DFT results

## amorphous Sb25Ge11Se64
r2SCAN+rVV10 results
remark: a learned potential made the glass
mean Born charge (Ge): 2.57 e
mean Born charge (Sb): 2.98 e
mean Born charge (Se): -1.60 e

## a-Si0.74Al0.26OxNy (N/(N+O) = 0.08)
r2SCAN+rVV10 results
remark: a learned potential made the glass
mean Born charge (Al): 2.63 e
mean Born charge (N): -1.94 e
mean Born charge (O): -1.66 e
mean Born charge (Si): 3.17 e

## a-Al0.78Hf0.12Sr0.1O1.51
r2SCAN+rVV10 results
remark: a learned potential made the glass
mean Born charge (Al): 2.73 e
mean Born charge (Hf): 4.35 e
mean Born charge (O): -1.92 e
mean Born charge (Sr): 2.50 e

## a-La0.61Hf0.39O1.695
r2SCAN+rVV10 results
remark: a learned potential made the glass
mean Born charge (Hf): 4.80 e
mean Born charge (La): 4.14 e
mean Born charge (O): -2.60 e

## a-Zn0.65In0.25Ga0.1O1.175
r2SCAN+rVV10 results
remark: a learned potential made the glass
mean Born charge (Ga): 2.85 e
mean Born charge (In): 3.20 e
mean Born charge (O): -2.09 e
mean Born charge (Zn): 2.10 e

## a-As32Se68
r2SCAN+rVV10 results
remark: a learned potential made the glass
mean Born charge (As): 1.75 e
mean Born charge (Se): -0.82 e

## a-Se5Si32Te63
r2SCAN+rVV10 results
remark: a learned potential made the glass
mean Born charge (Se): -1.52 e
mean Born charge (Si): 1.81 e
mean Born charge (Te): -0.81 e

## a-Ge22Sb18Se60
r2SCAN+rVV10 results
remark: a learned potential made the glass
mean Born charge (Ge): 2.37 e
mean Born charge (Sb): 2.75 e
mean Born charge (Se): -1.69 e

## a-B0.65Al0.35O1.5
r2SCAN+rVV10 results
remark: a learned potential made the glass
mean Born charge (Al): 2.76 e
mean Born charge (B): 2.20 e
mean Born charge (O): -1.59 e

## a-Ge24S16Se60
r2SCAN+rVV10 results
remark: a learned potential made the glass
mean Born charge (Ge): 2.38 e
mean Born charge (S): -1.25 e
mean Born charge (Se): -0.62 e

## a-Ta0.73Si0.27O2.365
r2SCAN+rVV10 results
remark: a learned potential made the glass
mean Born charge (O): -2.24 e
mean Born charge (Si): 3.88 e
mean Born charge (Ta): 5.80 e

## a-As31Ge38Se31
r2SCAN+rVV10 results
remark: a learned potential made the glass
mean Born charge (As): -0.32 e
mean Born charge (Ge): 1.82 e
mean Born charge (Se): -1.95 e